First-principles data

Compound & Space group & Case & Theory & Energy relative to the Pm order with 33% unlike pairs [meV/atom] \\
\hline
GaAl3N4 & Pm & Pm order with 42% unlike pairs & PET-MAD-S 1.6 (machine-learned potential) & -0.585 \\